Simulation summary

- cubic Al1 Au1 Ti1 (F-43m): PBEsol (remark: without LO-TO splitting) top optical phonon 279 cm⁻¹